LiTaO2 (P6_3/mmc, #194)
functional: RPA@r2SCAN
remark: doubtful: it includes the strain energy of another functional's geometry
formation enthalpy: -2.58 eV per atom

Sr2SiTeSe3 (P2_1/m, #11)
functional: PET-MAD-S 1.6 (machine-learned potential)
formation enthalpy: -1.52 eV per atom

Cs3VO2S2 (Imm2, #44)
functional: r²SCAN
formation enthalpy: -1.88 eV per atom

PbGeBr4 (C2)
functional: LDA
remark: doubtful
formation enthalpy: -1.01 eV per atom